Calculated properties

monoclinic HfO2(010) between TiN(001) electrodes with 3.7 more O per nm², Ti atom (bonded to 2 O at 1.93 to 2.21 Å and 4 N at 2.02 to 2.25 Å; bonded to the added O; in the electrode's outer plane) at O on N's site (in the electrode's outer plane) in a stack by r2SCAN ΔSCF (remark: atoms' shifts narrowly missed their lab check; one small model of the interface) → Ti 2p core-level shift relative to the same atom in the defect-free structure 0.02 eV